DFT results

[r²SCAN] Zn impurity at the fcc Rh Σ9 (221)[1-10] symmetric tilt GB, sitting substitutionally on Rh positions, solute excess counted as 4.62 solute atoms per nm²: closest Zn-Rh approach = 2.62 Å, shortest Zn–Zn interatomic distance = 2.69 Å, net atomic charge of the Zn solute from Bader analysis = 0.43 e, extra boundary-normal displacement of the grains compared with the clean boundary (positive = expansion) = -0.02 Å